First-principles data

BaLa2Se3 [No. 164], Te substituting for Se (next to 3 Ba and 3 La), 1-in-12 replacement
functional: AM05
electronic DOS in a window of about ±0.4 eV centered on the Fermi energy: 0.454 states/eV per atom

MgAl2O4 [Cmcm], Ta substituting for Al, 1 in 12
functional: DFT (r2SCAN)
a-axis length: 2.821 Å
lattice parameter b: 9.231 Å
c-axis length: 9.457 Å
average nearest-neighbor distance at the 6-coordinate dopant site: 2.095 Å
ΔV_atom/V_atom: 3.253 %

LaIrPdGa2 [P4/nmm]
functional: DFT-PBEsol
a-axis length: 4.263 Å
c-axis length: 10.36 Å

CaC2-type yttrium dicarbide (001) surface, film thickness 15.4 Å
functional: DFT (r2SCAN)
WF: 4.24 eV

Ru4Ni3 [C2/m]
functional: DFT (r2SCAN)
heat of formation: 0.11 eV per atom

V4InC2Sb [P-6m2]
functional: DFT (LDA)
electronic DOS in a window of about ±0.4 eV centered on the Fermi energy: 0.795 states/eV per atom

Ba2LaO6Sb [No. 12], Ge substituting for Sb, 1-in-4 replacement
functional: DFT (r2SCAN)
a-axis length: 10.51 Å
lattice parameter b: 6.062 Å
c-axis length: 6.132 Å
average nearest-neighbor distance at the 6-coordinate dopant site: 1.923 Å
ΔV_atom/V_atom: -1.214 %

A15 AuNb3, Lu substituting for Nb, 1-in-24 replacement
functional: DFT (r2SCAN)
energy of substitution: -0.12 eV

Hf3Mo2N6Nb [No. 146], Zr substituting for Hf (site 3 of 3), 1-in-12 replacement
functional: hybrid DFT (HSE06)
energy of substitution: -0.05 eV

Mg5Pd4Sn (110) surface [No. 123], film thickness 8.8 Å
functional: r²SCAN+D3(BJ)-ATM
remark: doubtful: it includes the strain energy of another functional's geometry
surface energy per unit area: 1.22 J m⁻²

MgHgI2 [P63/mmc], Cl substituting for I, 6.25% Cl
functional: hybrid DFT (HSE06)
a-axis length: 4.134 Å
average nearest-neighbor distance at the 3-coordinate dopant site: 2.596 Å

tolovkite (IrSbS) [P213], (001) surface, 9.0 Å film
functional: HISS
E_vac − E_VBM: 5.50 eV